DD-r2SCAN run on CuAu-I ordered InGaAs₂, Ir dopant on a Ga site, ordered phase of the alloy, minimum-energy defect configuration at each q (remark: the spin is unsure; not checked against measurements) finished: relaxation volume (charge 0) = -3.0 Å³, slope of the formation energy with tensile biaxial strain in the (001) plane (charge 0) = -50 meV/%, slope of the formation energy with tensile strain under uniaxial stress along [100] of the tetragonal cell (charge 0) = -25 meV/%
RPBE on rescaled rev-vdW-DF2 geometries run on Pd_Mo in the first atomic plane of stepped Mo(321) (remark: the same calculation in rev-vdW-DF2 missed its lab check on pure metals) finished: substitution energy (Pd taken from solid Pd, Mo returned to solid Mo) = -0.83 eV, segregation energy (from the like site 4.0 Å deep, negative if this site is favored) = -1.67 eV